Compound & Symmetry & Case & Functional & Mean atomic volume [Å³/atom] \\
\hline
Zr2ZnAl & P4/mmm & - & DFT (PBEsol) & 18.3 \\
NiPtCu3 & Imm2 & - & DFT (PBEsol) & 12.0 \\
InAl3SbAs3 & P3m1 & - & DFT (r2SCAN) & 25.8 \\
Fe2CoPd8 & C2/m & - & SevenNet-l3i5 (machine-learned potential) & 14.5 \\
MgZn3Se4 & Cm & Cm site ordering, fraction of unlike pairs = 42% & hybrid DFT (HSE06) & 24.0 \\
SmFeSi & P4/nmm & - & DFT (PBEsol) & 17.9 \\
PbZrPI & R3m & - & DFT (PBEsol) & 28.0 \\
Ca2CdO3 & P-3m1 & - & DFT (LDA) & 12.8 \\
Ba2SnO2Te2 & P2_1/m & - & LAK & 34.0 \\
YIrP & P-6m2 & - & vdW-DF2 & 20.4 \\
Ni3Cu2Zn3 & Immm & - & SevenNet-l3i5 (machine-learned potential) & 12.0 \\
Si2H2Cl4 & P21/c & at 2 GPa & r2SCAN+D3(BJ) & 19.7 \\